Calculated properties

AlScCO (P6₃mc), wavelength: 2090 / crystal optics for second-harmonic generation (r2SCAN's bands, shifted to HSE06's gap) / SHG walk-off angle (best PM direction, 2090 nm fundamental): 6.3 deg / refractive-index anisotropy at 2090 nm: 0.350 / shortest wavelength generated by phase-matched frequency doubling: 598 nm
Ruddlesden–Popper Mn₂Ca₃O₇ (Cmc2₁) / hybrid DFT (HSE06) / mean free path above which phonons carry half of the heat at 300 K (Boltzmann transport, HSE06): 34.0 nm / four-phonon scattering fraction for heat-carrying phonons at 300 K (BTE, HSE06): 9.5 % / ratio of polycrystalline to single-crystal lattice thermal conductivity for 50 nm grains at 300 K in HSE06: 64.3 %
YCuSb2 (P4/nmm), (100) surface / DFT (PBEsol) / work function Φ: 4.17 eV
Ba5Ta4O15 (P-3m1) / a calculation of effective masses (r2SCAN on HSE06's structure, without spin-orbit coupling) / mean hole effective mass m_h*: 3.81 m₀ / effective hole mass m_h* along the direction of smallest mass: 3.01 m₀ / largest principal effective mass of holes: 8.21 m₀ / hole density-of-states effective mass: 3.75 m₀ / splitting between the top two valence bands at the VBM: 0.05 eV / smallest energy separation to the next band among states near the valence band maximum: 0.00 eV